{"formula": "Zn₃Hf₅", "sg": "P4/mmm", "xc": "DFT-r2SCAN", "atomic volume [A^3/atom]": 19}
{"formula": "Fe6NiGaN2", "sg": "Fm-3m", "case": "(311) surface", "xc": "DFT-r2SCAN", "surface energy per unit area [J/m2]": 1.7}